PBEsol gives the (001) surface of RuAs3 (P-1) (11.6 Å film) a work function of 4.79 eV.
r2SCAN predicts that the Y₃PS₂(112̄0) surface (P3̄m1) (5.8 Å film) has a surface energy of 1.32 J/m².